DFT (PBEsol) gives BaMg₃O₄ [Pm3̄m, cubic] an incompressibility of 111 GPa.
MACE-MPA-0 (machine-learned potential) predicts that Cd₂Zn₃Te₅ [I4̄m2, tetragonal] has an incompressibility of 41 GPa.